Simulation summary

CH2CCHCCH adsorbed on Ir(100); detailed balance with unit sticking on optB88-vdW//rev-vdW-DF2 (remark: the same calculation in rev-vdW-DF2 missed its lab check on binding energies); log10 of the desorption rate constant in s⁻¹ (200 °C) -37.5; log10 of the desorption rate constant in s⁻¹ (300 °C) -27.4; log10 of the desorption rate constant in s⁻¹ (400 °C) -20.3